Calculated properties

Formula	Space group	Functional	Mean atomic volume [Å³/atom]
In5SnY6	Immm, No. 71	r2SCAN	26.6